ordered AlSb0.75As0.25 (P-43m, #215), H(i) defect, ordered alloy | hybrid DFT (HSE06) | distance from the H atom to its nearest neighbour, As (charge +1) 1.57 Å | distance from the H atom to its nearest neighbour, Al (charge -1) 1.83 Å